Q: What does HSE06 hybrid DFT give for Ga substituting for Ge in BaInAuGe2 in I4mm (1 in 10) (remark: doubtful: it includes the strain energy of another functional's geometry)?
A: The substitution energy is -0.18 eV.

Q: What does HSEsol give for Al$_4$GaInY$_2$ in P4/mmm?
A: The calculated band gap is 0.00 eV.